ωB97M-V/SMD//B3LYP-D4 gives the first transition state in the aqueous cleavage of the Ge-Ge bond of GeH3-GeH3 (a cluster model of germanium) by NH2O⁻ (3 further explicit waters, etchant at 1 mol/L, direct path with no adduct; at this point: Ge-O forms and Ge-Ge breaks) (remark: the vibrations don't confirm a saddle) a Wiberg bond index of the Ge–Ge bond to the leaving group of 0.11, an IAO charge on the central Ge atom of 0.76 e, an intrinsic atomic orbital (IAO) charge of the departing germanium of -0.43 e and a Wiberg bond index (WBI) for the incipient Ge–O bond of 0.63.